Relaxed structures from a DFT study of these cases:
- a 2-atom Mg cluster on monolayer h-BN
- a single Mg adatom on monolayer h-BN
- a 3-atom Mg cluster on monolayer h-BN
- a 4-atom Mg cluster on monolayer h-BN
- a 5-atom Mg cluster on monolayer h-BN
- a 6-atom Mg cluster on monolayer h-BN

They can include metastable forms and reference structures, such as a clean host or a free molecule. Learned potentials proposed many of the starting structures, and made any amorphous part.

A slab (B25Mg3N25), relaxed in PBEsol:
53
Lattice="12.5185 0 0 6.2592 10.8413 0 0 0 18.5311" pbc="T T F"
B 0 0 2.017
B 2.504 0 2.018
B 5.008 0 2.018
B 7.511 0 2.017
B 10.015 0 2.016
N 1.252 0.723 2.016
N 3.756 0.723 2.015
N 6.259 0.723 2.018
N 8.763 0.723 2.02
N 11.267 0.723 2.019
B 1.252 2.168 2.005
B 3.756 2.168 2.001
B 6.26 2.169 2.01
B 8.763 2.168 2.019
B 11.267 2.168 2.016
N 2.504 2.891 1.991
N 5.007 2.891 1.995
N 7.511 2.891 2.013
N 10.015 2.891 2.018
N 12.518 2.891 2.006
B 2.504 4.336 1.97
B 5.007 4.336 1.974
B 7.512 4.336 2.003
B 10.015 4.336 2.015
B 12.518 4.336 1.996
N 3.756 5.059 1.951
N 6.259 5.059 1.98
N 8.763 5.059 2.013
N 11.267 5.059 2.008
N 13.771 5.059 1.972
B 3.756 6.504 1.967
B 6.26 6.505 1.987
B 8.763 6.505 2.014
B 11.267 6.505 2.009
B 13.77 6.505 1.98
N 5.008 7.228 1.978
N 7.511 7.228 2.007
N 10.015 7.227 2.017
N 12.519 7.228 1.998
N 15.022 7.228 1.973
B 5.008 8.673 1.999
B 7.511 8.674 2.014
B 10.015 8.673 2.02
B 12.518 8.673 2.009
B 15.022 8.674 1.996
N 6.259 9.396 2.013
N 8.763 9.396 2.021
N 11.267 9.396 2.018
N 13.77 9.396 2.009
N 16.274 9.396 2.005
Mg 5.568 5.674 5.749
Mg 14.843 5.81 5.657
Mg 3.857 5.591 8.517

A slab (B25Mg3N25), relaxed in rev-vdW-DF2:
53
Lattice="12.5465 0 0 6.2732 10.8656 0 0 0 18.5725" pbc="T T F"
B 0 0 2.022
B 2.509 0 2.023
B 5.018 0 2.023
B 7.528 0 2.022
B 10.037 0 2.021
N 1.254 0.724 2.022
N 3.764 0.725 2.02
N 6.273 0.724 2.023
N 8.783 0.724 2.025
N 11.292 0.725 2.024
B 1.255 2.173 2.011
B 3.764 2.173 2.006
B 6.273 2.173 2.014
B 8.783 2.173 2.023
B 11.292 2.173 2.022
N 2.509 2.898 1.996
N 5.019 2.898 2
N 7.528 2.897 2.016
N 10.037 2.897 2.023
N 12.547 2.897 2.012
B 2.509 4.346 1.976
B 5.019 4.346 1.978
B 7.529 4.346 2.005
B 10.037 4.346 2.02
B 12.546 4.346 2.001
N 3.764 5.071 1.958
N 6.274 5.07 1.983
N 8.782 5.071 2.016
N 11.292 5.071 2.013
N 13.801 5.07 1.978
B 3.764 6.519 1.97
B 6.273 6.519 1.989
B 8.783 6.519 2.016
B 11.292 6.519 2.013
B 13.801 6.519 1.985
N 5.019 7.244 1.981
N 7.528 7.243 2.009
N 10.037 7.244 2.021
N 12.547 7.244 2.003
N 15.056 7.244 1.978
B 5.018 8.692 2.003
B 7.528 8.692 2.018
B 10.037 8.693 2.024
B 12.547 8.692 2.014
B 15.056 8.693 2.001
N 6.273 9.417 2.017
N 8.782 9.417 2.025
N 11.292 9.417 2.023
N 13.802 9.417 2.014
N 16.31 9.417 2.01
Mg 14.85 5.845 5.636
Mg 5.583 5.711 5.696
Mg 3.881 5.607 8.504

A slab (B25Mg4N25), relaxed in r2SCAN+rVV10:
54
Lattice="12.4975 0 0 6.2488 10.8232 0 0 0 18.5" pbc="T T F"
B 0.001 0 2.024
B 2.499 0 2.018
B 9.999 -0.001 2.01
N 1.25 0.722 2.026
N 3.749 0.721 2.006
N 6.248 0.721 1.974
N 8.749 0.722 1.987
N 11.248 0.721 2.02
B 1.25 2.164 2.026
B 3.748 2.163 1.998
B 6.248 2.163 1.968
B 8.749 2.163 1.981
B 11.249 2.163 2.016
N 2.5 2.886 2.014
N 4.999 2.886 1.97
N 7.498 2.887 1.965
N 9.998 2.886 1.994
N 12.497 2.886 2.025
B 2.499 4.329 2.011
B 4.997 4.33 1.97
B 7.499 4.33 1.962
B 10 4.329 1.99
B 12.498 4.329 2.021
N 3.749 5.051 1.992
N 6.248 5.051 1.96
N 8.749 5.051 1.97
N 11.248 5.051 2.009
N 13.747 5.051 2.022
B 3.749 6.495 2.003
B 6.248 6.496 1.974
B 8.749 6.496 1.98
B 11.248 6.494 2.012
B 13.747 6.494 2.021
N 4.999 7.215 1.993
N 7.498 7.216 1.972
N 9.998 7.215 2
N 12.497 7.215 2.02
N 14.997 7.216 2.016
B 4.999 8.659 2.01
B 7.499 8.661 2
B 9.998 8.659 2.009
B 12.497 8.659 2.013
B 14.997 8.659 2.013
N 6.249 9.38 2.012
N 8.748 9.38 2.009
N 11.248 9.38 2.008
N 13.747 9.38 2.002
N 16.247 9.38 2.014
B 11.246 10.822 1.997
B 13.748 10.822 1.988
Mg 8.682 3.785 5.493
Mg 5.585 3.921 5.504
Mg 7.038 0.863 5.62
Mg 7.298 6.846 5.622

A slab (B25Mg4N25), relaxed in r2SCAN+rVV10:
54
Lattice="12.4975 0 0 6.2488 10.8232 0 0 0 18.5" pbc="T T F"
B 5 0 1.995
B 7.499 0 2.007
B 9.997 0 2.008
N 1.25 0.722 1.97
N 3.748 0.722 1.973
N 6.249 0.721 1.986
N 8.748 0.721 2.002
N 11.247 0.722 1.985
B 3.751 2.164 1.962
B 6.251 2.164 1.982
B 8.748 2.164 1.994
B 11.246 2.164 1.979
B 13.746 2.165 1.959
N 2.5 2.886 1.95
N 5 2.887 1.969
N 7.499 2.886 1.988
N 9.998 2.886 1.984
N 12.497 2.886 1.965
B 2.501 4.33 1.967
B 5.001 4.331 1.989
B 7.499 4.329 2.01
B 9.998 4.329 2.002
B 12.497 4.331 1.978
N 3.75 5.051 1.985
N 6.249 5.051 2.014
N 8.749 5.05 2.018
N 11.249 5.051 1.999
N 13.748 5.051 1.977
B 3.749 6.495 2.013
B 6.249 6.494 2.029
B 8.749 6.493 2.03
B 11.248 6.494 2.018
B 13.747 6.495 2.006
N 4.998 7.215 2.028
N 7.499 7.215 2.034
N 9.998 7.215 2.03
N 12.498 7.216 2.019
N 14.997 7.215 2.018
B 4.998 8.659 2.026
B 7.497 8.657 2.024
B 9.999 8.658 2.022
B 12.497 8.659 2.022
B 14.996 8.659 2.024
N 6.248 9.38 2.017
N 8.748 9.379 2.011
N 11.247 9.381 2.017
N 13.747 9.38 2.021
N 16.246 9.38 2.022
B 6.247 10.822 1.992
B 8.748 10.821 1.982
Mg 2.232 0.857 5.497
Mg 14.379 3.906 5.542
Mg 11.593 2.023 5.744
Mg 5.047 2.721 5.679

A slab (B25Mg4N25), relaxed in r2SCAN+rVV10:
54
Lattice="12.4975 0 0 6.2488 10.8232 0 0 0 18.5" pbc="T T F"
N 14.997 7.216 1.925
B 0 0 2.015
B 2.499 -0.001 2.022
B 4.999 0 2.015
B 7.499 0.001 1.998
B 9.998 0 1.997
N 1.25 0.722 2.021
N 3.749 0.721 2.022
N 6.249 0.722 2.014
N 8.748 0.722 2.006
N 11.248 0.721 2.012
B 1.25 2.165 2.015
B 3.75 2.164 2.015
B 6.249 2.165 2.018
B 8.748 2.165 2.018
B 11.247 2.164 2.018
N 2.5 2.886 2.006
N 4.999 2.886 2.012
N 7.499 2.886 2.021
N 9.998 2.886 2.02
N 12.497 2.886 2.014
B 2.5 4.329 1.981
B 4.999 4.329 1.997
B 7.499 4.329 2.018
B 9.998 4.329 2.018
B 12.497 4.329 1.998
N 3.749 5.051 1.967
N 6.248 5.051 2.006
N 8.748 5.051 2.021
N 11.248 5.051 2.006
N 13.747 5.051 1.973
B 6.248 6.493 1.998
B 8.749 6.494 2.018
B 11.248 6.494 1.997
B 13.748 6.495 1.954
B 16.245 6.493 1.954
N 4.998 7.215 1.973
N 7.498 7.215 2.014
N 9.999 7.215 2.012
N 12.498 7.216 1.967
B 4.999 8.659 1.981
B 7.499 8.658 2.015
B 9.998 8.658 2.015
B 12.497 8.658 1.981
B 14.998 8.659 1.954
N 6.249 9.379 2.006
N 8.749 9.379 2.021
N 11.248 9.38 2.006
N 13.747 9.38 1.974
N 16.247 9.38 1.967
Mg 14.152 5.676 5.685
Mg 4.264 7.258 5.683
Mg 14.087 8.726 5.685
Mg 15.001 7.221 8.187

A slab (B25Mg4N25), relaxed in r2SCAN+rVV10:
54
Lattice="12.4975 0 0 6.2488 10.8232 0 0 0 18.5" pbc="T T F"
N 14.997 7.215 1.928
B 0 0.001 2.014
B 2.5 0 2.022
B 4.999 0 2.014
B 7.499 0 1.996
B 9.998 0 1.995
N 1.25 0.722 2.022
N 3.749 0.722 2.022
N 6.249 0.721 2.013
N 8.748 0.721 2.004
N 11.248 0.722 2.012
B 1.25 2.165 2.016
B 3.75 2.165 2.016
B 6.249 2.165 2.018
B 8.748 2.164 2.018
B 11.247 2.165 2.018
N 2.5 2.886 2.008
N 4.999 2.886 2.014
N 7.498 2.886 2.021
N 9.998 2.886 2.021
N 12.497 2.886 2.015
B 2.501 4.328 1.983
B 4.999 4.329 2
B 7.499 4.329 2.019
B 9.998 4.329 2.019
B 12.497 4.329 2
N 3.749 5.051 1.971
N 6.249 5.051 2.006
N 8.748 5.051 2.021
N 11.248 5.051 2.007
N 13.748 5.051 1.976
B 3.749 6.494 1.957
B 6.25 6.493 1.998
B 8.748 6.493 2.018
B 11.248 6.494 1.998
B 13.747 6.495 1.957
N 5 7.216 1.972
N 7.499 7.216 2.014
N 9.998 7.215 2.012
N 12.498 7.216 1.968
B 4.999 8.659 1.978
B 7.499 8.659 2.014
B 9.998 8.658 2.014
B 12.497 8.658 1.979
B 14.998 8.657 1.953
N 6.249 9.38 2.004
N 8.748 9.38 2.021
N 11.248 9.38 2.005
N 13.747 9.379 1.97
N 16.247 9.38 1.964
Mg 14.497 5.621 5.694
Mg 16.728 7.7 5.685
Mg 13.812 8.593 5.673
Mg 15.007 7.321 8.184

A slab (B25Mg4N25), relaxed in PBEsol:
54
Lattice="12.5185 0 0 6.2592 10.8413 0 0 0 18.5311" pbc="T T F"
B 0 0 2.017
B 2.503 0 2.017
B 10.016 -0.001 2.008
N 1.252 0.723 2.02
N 3.756 0.723 2.011
N 6.259 0.722 1.989
N 8.764 0.722 1.997
N 11.267 0.723 2.015
B 1.252 2.168 2.019
B 3.754 2.167 2.006
B 6.258 2.167 1.989
B 8.764 2.167 1.998
B 11.268 2.167 2.014
N 2.504 2.891 2.014
N 5.007 2.891 1.989
N 7.511 2.891 1.987
N 10.015 2.891 2.003
N 12.518 2.891 2.018
B 2.502 4.336 2.01
B 5.005 4.338 1.991
B 7.511 4.338 1.983
B 10.017 4.337 1.999
B 12.52 4.336 2.014
N 3.755 5.06 1.998
N 6.259 5.06 1.979
N 8.764 5.06 1.984
N 11.267 5.059 2.007
N 13.77 5.059 2.014
B 6.258 6.507 1.988
B 8.764 6.507 1.991
B 11.267 6.505 2.008
B 13.77 6.505 2.012
B 16.273 6.506 2.001
N 5.007 7.228 1.995
N 7.511 7.228 1.984
N 10.015 7.228 2.002
N 12.518 7.228 2.012
N 15.022 7.228 2.008
B 5.008 8.674 2.006
B 7.511 8.675 2.004
B 10.014 8.674 2.009
B 12.518 8.673 2.009
B 15.023 8.673 2.007
N 6.259 9.396 2.009
N 8.763 9.396 2.01
N 11.266 9.396 2.008
N 13.77 9.395 2.003
N 16.274 9.396 2.008
B 11.265 10.84 2.004
B 13.771 10.839 2
Mg 8.716 3.801 5.471
Mg 5.654 3.957 5.458
Mg 7.007 0.958 5.612
Mg 7.305 6.808 5.633

A slab (B25Mg4N25), relaxed in rev-vdW-DF2:
54
Lattice="12.5465 0 0 6.2732 10.8656 0 0 0 18.5725" pbc="T T F"
B 0 0 2.028
B 2.509 0 2.023
B 10.038 -0.001 2.016
N 1.255 0.724 2.032
N 3.764 0.724 2.013
N 6.273 0.724 1.984
N 8.783 0.724 1.997
N 11.292 0.724 2.026
B 1.255 2.173 2.033
B 3.763 2.172 2.007
B 6.273 2.172 1.978
B 8.783 2.172 1.989
B 11.293 2.172 2.022
N 2.51 2.897 2.024
N 5.019 2.898 1.981
N 7.528 2.898 1.975
N 10.037 2.898 2.001
N 12.546 2.897 2.033
B 2.509 4.346 2.022
B 5.017 4.347 1.982
B 7.528 4.347 1.97
B 10.039 4.346 1.997
B 12.547 4.346 2.03
N 3.764 5.071 2.003
N 6.273 5.071 1.97
N 8.783 5.071 1.978
N 11.292 5.071 2.016
N 13.801 5.07 2.033
B 3.764 6.52 2.012
B 6.273 6.521 1.981
B 8.784 6.521 1.987
B 11.292 6.52 2.02
B 13.801 6.52 2.031
N 5.019 7.244 2
N 7.528 7.244 1.979
N 10.037 7.244 2.008
N 12.546 7.244 2.029
N 15.056 7.244 2.025
B 5.019 8.693 2.014
B 7.528 8.694 2.004
B 10.037 8.693 2.015
B 12.546 8.693 2.021
B 15.056 8.692 2.02
N 6.273 9.417 2.016
N 8.783 9.417 2.014
N 11.292 9.417 2.017
N 13.801 9.417 2.011
N 16.311 9.417 2.02
B 11.291 10.864 2.005
B 13.801 10.864 1.997
Mg 5.639 3.946 5.532
Mg 8.812 3.879 5.536
Mg 7.173 0.822 5.649
Mg 7.292 7.007 5.677

A slab (B25Mg4N25), relaxed in PBEsol:
54
Lattice="12.5185 0 0 6.2592 10.8413 0 0 0 18.5311" pbc="T T F"
N 15.022 7.227 1.931
B 0 0.001 2.017
B 2.504 0 2.026
B 5.007 0 2.017
B 7.511 0 1.999
B 10.015 0 1.998
N 1.252 0.723 2.025
N 3.755 0.723 2.025
N 6.259 0.722 2.016
N 8.763 0.723 2.007
N 11.267 0.723 2.015
B 1.252 2.169 2.019
B 3.756 2.169 2.019
B 6.259 2.168 2.022
B 8.763 2.168 2.021
B 11.266 2.168 2.022
N 2.504 2.891 2.011
N 5.008 2.891 2.018
N 7.511 2.89 2.024
N 10.014 2.891 2.024
N 12.518 2.891 2.019
B 2.505 4.336 1.987
B 5.008 4.337 2.003
B 7.511 4.336 2.022
B 10.014 4.336 2.022
B 12.518 4.336 2.003
N 3.755 5.06 1.975
N 6.259 5.059 2.01
N 8.763 5.059 2.024
N 11.267 5.059 2.01
N 13.771 5.059 1.979
B 3.755 6.505 1.96
B 6.26 6.504 2.001
B 8.763 6.504 2.021
B 11.267 6.505 2.001
B 13.77 6.505 1.96
N 5.008 7.228 1.975
N 7.511 7.228 2.017
N 10.015 7.228 2.016
N 12.518 7.228 1.971
B 5.007 8.674 1.981
B 7.511 8.673 2.017
B 10.015 8.673 2.017
B 12.518 8.673 1.982
B 15.023 8.672 1.957
N 6.259 9.396 2.008
N 8.763 9.396 2.024
N 11.267 9.396 2.008
N 13.77 9.395 1.973
N 16.274 9.396 1.968
Mg 14.521 5.631 5.703
Mg 16.756 7.713 5.695
Mg 13.835 8.607 5.683
Mg 15.032 7.333 8.198

A slab (B25Mg4N25), relaxed in rev-vdW-DF2:
54
Lattice="12.5465 0 0 6.2732 10.8656 0 0 0 18.5725" pbc="T T F"
N 15.056 7.243 1.937
B 0 0 2.022
B 2.509 0 2.031
B 5.018 0 2.022
B 7.528 0 2.002
B 10.037 0 2.003
N 1.255 0.725 2.031
N 3.764 0.724 2.031
N 6.274 0.724 2.02
N 8.782 0.724 2.012
N 11.292 0.724 2.02
B 1.254 2.173 2.024
B 3.765 2.174 2.024
B 6.273 2.173 2.028
B 8.783 2.173 2.029
B 11.291 2.173 2.028
N 2.509 2.897 2.014
N 5.019 2.898 2.023
N 7.528 2.897 2.032
N 10.037 2.898 2.032
N 12.546 2.898 2.023
B 2.51 4.346 1.988
B 5.018 4.347 2.006
B 7.528 4.346 2.03
B 10.037 4.346 2.03
B 12.546 4.346 2.006
N 3.764 5.071 1.978
N 6.273 5.071 2.015
N 8.783 5.07 2.032
N 11.292 5.071 2.015
N 13.801 5.071 1.981
B 3.764 6.519 1.961
B 6.274 6.519 2.004
B 8.783 6.519 2.028
B 11.292 6.519 2.005
B 13.801 6.52 1.961
N 5.019 7.244 1.977
N 7.528 7.244 2.021
N 10.037 7.244 2.021
N 12.546 7.243 1.975
B 5.018 8.693 1.984
B 7.528 8.693 2.022
B 10.037 8.692 2.022
B 12.546 8.692 1.984
B 15.057 8.692 1.958
N 6.273 9.417 2.011
N 8.783 9.417 2.03
N 11.292 9.417 2.011
N 13.802 9.416 1.975
N 16.31 9.417 1.972
Mg 14.549 5.611 5.621
Mg 16.809 7.729 5.616
Mg 13.845 8.627 5.61
Mg 15.066 7.332 8.149

A slab (B25Mg5N25), relaxed in r2SCAN+rVV10:
55
Lattice="12.4975 0 0 6.2488 10.8232 0 0 0 18.5" pbc="T T F"
B 2.498 0 1.965
B 5.003 0 1.992
B 12.494 0.001 1.979
N 1.249 0.721 1.962
N 3.75 0.721 1.978
N 6.25 0.721 2.012
N 8.748 0.721 2.026
N 11.247 0.722 1.998
B 3.752 2.167 1.984
B 6.252 2.165 2.014
B 8.751 2.164 2.024
B 11.246 2.166 1.998
B 13.745 2.166 1.972
N 2.5 2.885 1.979
N 5.001 2.886 1.997
N 7.501 2.886 2.022
N 9.999 2.888 2.012
N 12.497 2.887 1.98
B 4.999 4.33 2.005
B 7.499 4.329 2.016
B 9.999 4.332 2.012
B 12.497 4.332 1.999
B 14.995 4.33 1.996
N 6.248 5.049 2.009
N 3.748 5.05 2.004
N 8.748 5.052 2.007
N 11.248 5.053 2.002
N 13.748 5.051 2.001
B 3.749 6.494 2.017
B 6.245 6.492 2.002
B 8.746 6.493 1.991
B 11.25 6.494 2.002
B 13.748 6.494 2.018
N 4.998 7.217 2.009
N 7.496 7.214 1.979
N 9.997 7.216 1.985
N 12.499 7.215 2.01
N 14.998 7.215 2.024
B 4.998 8.658 2.005
B 7.498 8.655 1.974
B 9.999 8.659 1.978
B 12.498 8.658 2.01
B 14.997 8.658 2.028
N 6.25 9.38 1.979
N 8.747 9.381 1.969
N 11.247 9.381 1.986
N 13.747 9.378 2.024
N 16.247 9.379 2.02
B 13.748 10.821 2.025
B 16.246 10.822 2.019
Mg 3.303 0.174 5.509
Mg 3.362 3.416 5.527
Mg 9.997 7.783 5.53
Mg 12.987 1.872 5.559
Mg 6.977 9.049 5.577

A slab (B25Mg5N25), relaxed in r2SCAN+rVV10:
55
Lattice="12.4975 0 0 6.2488 10.8232 0 0 0 18.5" pbc="T T F"
B 2.497 0.001 1.985
B 5 0 1.969
B 7.5 0 1.994
B 9.999 -0.001 2.026
B 12.496 0 2.018
N 1.249 0.722 1.996
N 3.749 0.721 1.977
N 6.249 0.722 1.974
N 8.749 0.721 2.014
N 11.248 0.722 2.026
B 3.751 2.166 1.983
B 6.25 2.167 1.985
B 8.749 2.164 2.013
B 11.248 2.165 2.021
B 13.746 2.166 2
N 2.5 2.886 1.991
N 5 2.886 1.982
N 7.499 2.887 1.998
N 9.998 2.886 2.017
N 12.498 2.887 2.01
B 2.5 4.331 2.006
B 4.999 4.33 2.006
B 7.497 4.329 2.004
B 9.999 4.328 2.004
B 12.498 4.33 2.007
N 3.749 5.05 2.013
N 6.249 5.051 2.009
N 8.748 5.051 1.994
N 11.248 5.051 1.996
N 13.748 5.051 2.003
B 3.749 6.493 2.023
B 6.247 6.494 2.015
B 8.747 6.493 1.989
B 11.249 6.492 1.983
B 13.749 6.493 2.001
N 4.998 7.215 2.027
N 7.498 7.215 1.998
N 9.998 7.215 1.977
N 12.498 7.216 1.978
N 14.997 7.215 2.015
B 4.999 8.658 2.029
B 7.496 8.658 2.004
B 9.998 8.658 1.97
B 12.499 8.659 1.974
B 14.998 8.658 2.014
N 6.249 9.38 2.02
N 8.748 9.38 1.985
N 11.247 9.38 1.96
N 13.748 9.38 1.991
N 16.247 9.379 2.027
Mg 9.61 9.743 5.531
Mg 5.762 1.049 5.572
Mg 2.633 2.064 5.567
Mg 9.182 6.541 5.573
Mg 12.216 7.781 5.584

A slab (B25Mg5N25), relaxed in r2SCAN+rVV10:
55
Lattice="12.4975 0 0 6.2488 10.8232 0 0 0 18.5" pbc="T T F"
B 5.001 0 1.981
B 7.499 0 2.003
B 9.996 -0.001 2.008
N 1.25 0.721 1.979
N 3.749 0.721 1.976
N 6.249 0.722 1.982
N 8.748 0.722 2.005
N 11.247 0.721 1.988
B 1.25 2.166 1.974
B 3.751 2.165 1.977
B 6.25 2.164 1.991
B 8.747 2.164 2.002
B 11.246 2.164 1.986
N 2.5 2.886 1.97
N 4.999 2.886 1.986
N 7.498 2.886 2.002
N 9.998 2.886 1.994
N 12.498 2.886 1.98
B 2.5 4.331 1.987
B 5 4.33 2.006
B 7.499 4.329 2.015
B 9.997 4.33 2.004
B 12.497 4.331 1.991
N 3.749 5.051 2.006
N 6.249 5.051 2.019
N 8.748 5.051 2.014
N 11.248 5.051 2.001
N 13.747 5.051 1.989
B 3.749 6.495 2.024
B 6.249 6.494 2.026
B 8.748 6.494 2.014
B 11.248 6.494 2.007
B 13.747 6.495 2.012
N 4.999 7.216 2.029
N 7.498 7.215 2.018
N 9.998 7.215 2.001
N 12.498 7.215 2.01
N 14.997 7.215 2.024
B 4.998 8.658 2.024
B 7.498 8.657 2.004
B 9.998 8.657 1.989
B 12.499 8.658 2.004
B 14.997 8.659 2.024
N 6.249 9.38 2.009
N 8.748 9.379 1.979
N 11.248 9.38 1.984
N 13.747 9.38 2.011
N 16.247 9.38 2.022
B 8.749 10.821 1.974
B 18.744 10.822 1.993
Mg 1.773 0.606 5.495
Mg 4.8 1.88 5.602
Mg 11.608 2.394 5.595
Mg 14.443 3.893 5.571
Mg 10.622 9.535 5.607

A slab (B25Mg5N25), relaxed in r2SCAN+rVV10:
55
Lattice="12.4975 0 0 6.2488 10.8232 0 0 0 18.5" pbc="T T F"
B -0.001 0 1.981
B 2.499 0 1.968
B 5.001 -0.001 1.991
B 7.499 0 2.024
B 9.997 0 2.019
N 1.25 0.722 1.965
N 3.749 0.721 1.978
N 6.248 0.722 2.011
N 8.749 0.722 2.027
N 11.248 0.721 1.999
B 1.249 2.166 1.974
B 3.75 2.166 1.984
B 6.249 2.165 2.013
B 8.747 2.165 2.024
B 11.247 2.165 1.998
N 2.5 2.887 1.98
N 4.998 2.887 1.996
N 7.497 2.886 2.022
N 9.998 2.885 2.013
N 12.498 2.886 1.979
B 5 4.33 2.005
B 7.498 4.329 2.015
B 9.998 4.328 2.011
B 12.498 4.33 1.998
B 14.997 4.332 1.996
N 11.248 5.05 2.002
N 3.75 5.051 2.003
N 6.249 5.052 2.008
N 8.749 5.05 2.007
N 13.747 5.051 2
B 6.249 6.494 2.002
B 8.748 6.492 1.991
B 11.249 6.492 2
B 13.747 6.494 2.016
B 16.246 6.495 2.016
N 4.999 7.215 2.009
N 7.5 7.216 1.98
N 9.999 7.215 1.984
N 12.497 7.215 2.009
N 14.997 7.216 2.023
B 4.997 8.657 2.005
B 7.498 8.657 1.977
B 10 8.658 1.979
B 12.5 8.658 2.01
B 14.997 8.658 2.027
N 6.248 9.38 1.981
N 8.749 9.38 1.972
N 11.249 9.38 1.986
N 13.748 9.381 2.024
N 16.247 9.38 2.02
Mg 3.341 0.2 5.518
Mg 13 1.847 5.595
Mg 3.333 3.432 5.587
Mg 9.969 7.819 5.577
Mg 6.98 9.078 5.588

A slab (B25Mg5N25), relaxed in r2SCAN+rVV10:
55
Lattice="12.4975 0 0 6.2488 10.8232 0 0 0 18.5" pbc="T T F"
B 2.502 4.327 1.949
N 3.75 5.05 1.916
B 13.747 6.497 1.948
B 16.244 6.492 1.926
N 14.997 7.216 1.915
B 0 0.001 2.024
B 2.5 0 2.027
B 4.999 0 2.023
B 7.498 0.001 2.014
B 9.997 0.001 2.014
N 1.25 0.722 2.025
N 3.749 0.722 2.02
N 6.249 0.722 2.02
N 8.748 0.721 2.021
N 11.248 0.722 2.026
B 1.25 2.164 2.01
B 3.751 2.164 1.997
B 6.249 2.164 2.014
B 8.748 2.164 2.031
B 11.247 2.164 2.029
N 2.5 2.886 1.982
N 4.999 2.886 1.984
N 7.499 2.886 2.022
N 9.998 2.886 2.034
N 12.497 2.886 2.016
B 5 4.328 1.963
B 7.499 4.328 2.015
B 9.997 4.329 2.03
B 12.495 4.328 1.999
N 6.249 5.051 1.983
N 8.748 5.05 2.026
N 11.248 5.051 2.016
N 13.748 5.051 1.966
B 6.251 6.492 1.983
B 8.749 6.493 2.024
B 11.248 6.494 2.01
N 4.998 7.215 1.964
N 7.498 7.215 2.013
N 9.998 7.215 2.025
N 12.498 7.215 1.981
B 7.499 8.659 2.02
B 9.999 8.659 2.027
B 12.498 8.66 1.996
B 14.996 8.66 1.962
B 17.496 8.661 1.983
N 6.248 9.38 2.013
N 8.748 9.38 2.03
N 11.248 9.38 2.019
N 13.747 9.38 1.984
N 16.247 9.38 1.982
Mg 14.412 5.439 5.358
Mg 4.471 6.929 5.363
Mg 4.578 3.803 6.144
Mg 14.299 8.566 6.139
Mg 15.686 6.183 7.927

A slab (B25Mg5N25), relaxed in r2SCAN+rVV10:
55
Lattice="12.4975 0 0 6.2488 10.8232 0 0 0 18.5" pbc="T T F"
N 11.248 5.05 1.949
N 8.748 5.05 1.939
B 8.747 6.495 1.926
B 11.248 6.491 1.94
N 7.498 7.216 1.948
N 9.999 7.215 1.91
B 0 0 2.022
B 2.499 0.001 2.006
B 4.999 0.001 2.011
B 7.499 0.001 2.025
B 9.999 0 2.031
N 1.25 0.721 2.02
N 3.75 0.721 2.016
N 6.249 0.722 2.024
N 8.749 0.722 2.027
N 11.248 0.721 2.026
B 1.25 2.164 2.026
B 3.748 2.164 2.029
B 6.248 2.165 2.021
B 8.749 2.164 2.01
B 11.248 2.164 2.012
N 2.499 2.886 2.03
N 4.999 2.886 2.027
N 7.498 2.887 2.004
N 9.998 2.886 1.99
N 12.498 2.886 2.01
B 2.499 4.328 2.028
B 4.997 4.329 2.021
B 7.497 4.328 1.976
B 9.999 4.327 1.958
B 12.498 4.328 1.993
N 3.749 5.051 2.029
N 6.248 5.051 1.998
N 13.747 5.051 2.011
B 3.749 6.494 2.025
B 6.248 6.496 1.985
B 13.748 6.493 2.008
N 4.999 7.215 2.012
N 12.497 7.215 1.982
N 14.997 7.215 2.025
B 5 8.659 2.018
B 7.499 8.66 1.974
B 9.997 8.66 1.951
B 12.498 8.659 1.994
B 14.998 8.659 2.027
N 6.25 9.38 2.004
N 8.749 9.381 1.965
N 11.247 9.38 1.985
N 13.747 9.38 2.02
N 16.247 9.379 2.031
Mg 8.199 5.607 5.402
Mg 10.727 7.146 5.408
Mg 10.908 3.996 6.176
Mg 8.038 8.723 6.162
Mg 9.439 6.41 7.974

A slab (B25Mg5N25), relaxed in PBEsol:
55
Lattice="12.5185 0 0 6.2592 10.8413 0 0 0 18.5311" pbc="T T F"
B 5.01 0 1.984
B 7.511 0 2.007
B 10.013 -0.001 2.011
N 1.252 0.723 1.983
N 3.756 0.723 1.979
N 6.259 0.723 1.985
N 8.763 0.723 2.009
N 11.266 0.723 1.992
B 1.252 2.17 1.977
B 3.757 2.169 1.981
B 6.261 2.168 1.994
B 8.762 2.168 2.006
B 11.265 2.168 1.99
N 2.504 2.891 1.973
N 5.008 2.891 1.989
N 7.511 2.891 2.005
N 10.014 2.891 1.997
N 12.519 2.891 1.983
B 2.504 4.338 1.991
B 5.008 4.338 2.01
B 7.511 4.336 2.018
B 10.014 4.337 2.007
B 12.518 4.338 1.995
N 3.756 5.06 2.01
N 6.259 5.059 2.023
N 8.763 5.059 2.018
N 11.267 5.059 2.005
N 13.77 5.059 1.993
B 3.755 6.506 2.027
B 6.259 6.505 2.029
B 8.763 6.505 2.017
B 11.267 6.505 2.01
B 13.77 6.506 2.015
N 5.008 7.228 2.032
N 7.511 7.228 2.021
N 10.015 7.228 2.005
N 12.519 7.228 2.014
N 15.022 7.228 2.027
B 5.006 8.673 2.027
B 7.51 8.672 2.008
B 10.015 8.671 1.992
B 12.52 8.672 2.008
B 15.022 8.673 2.027
N 6.259 9.396 2.013
N 8.763 9.395 1.982
N 11.267 9.396 1.987
N 13.77 9.396 2.015
N 16.274 9.396 2.025
B 8.764 10.839 1.978
B 18.776 10.84 1.996
Mg 1.776 0.607 5.504
Mg 4.808 1.883 5.611
Mg 11.627 2.398 5.605
Mg 14.467 3.9 5.581
Mg 10.64 9.551 5.617
